Calculated properties

Formula & Case & Theory & Remark & Result \\
\hline
fluorosilicate glass (SiOF) with 7% F (modelled as Si36F8O68) & reaction Si-O + H2 → Si-H + H-O of one molecule with one Si-O bond, at one 1.62 Å bond picked as typical, with the attacked Si bonded to 4 O, and the leaving O to 2 Si at an angle of 128° to the bond & r2SCAN+rVV10 & the glass is a bond-switching model; a higher saddle may lie on the way & zero-point correction to the transition-state energy (relative to the free gas and the empty glass) 0.13 eV \\
amorphous Al₂O₃ surface with an OH density of 7.2 nm⁻² & reaction O-H* + RuCpEt(CO)2 → O-RuEt(CO)2* + CpH (RuCpEt(CO)2 = dicarbonyl(cyclopentadienyl)(ethyl)ruthenium), 1.11 nm² cell & r2SCAN+rVV10 & one patch of a glass that a learned potential made; the slab has a lower form & zero-point correction to the transition-state energy (relative to the separated reactants) -0.10 eV \\
a-SiC:H (42 at.% H, Si₄₀C₄₄H₆₀) & reaction Si-Si + H2 → Si-H + H-Si of one molecule with one Si-Si bond, at one 2.4 Å bond picked for a low transition state, with the attacked Si bonded to 3 C and 1 Si, and the leaving Si to 3 C and 1 Si at angles of 96°, 101° and 118° to the bond & r2SCAN+rVV10 & the glass is a bond-switching model; other bonds change too; the highest of 2 saddles & zero-point correction to the transition-state energy (relative to the free gas and the empty glass) 0.10 eV \\
sp²-bonded amorphous phase of BN & reaction B-N + NH3 → B-NH2 + H-N of one molecule with one B-N bond, at one 1.47 Å bond picked as typical, with the attacked B bonded to 3 N, and the leaving N to 3 B at angles of 110° and 122° to the bond & r2SCAN+rVV10 & the glass is a bond-switching model; the attacked bond doesn't fully break & zero-point correction to the transition-state energy (relative to the free gas and the empty glass) -0.03 eV \\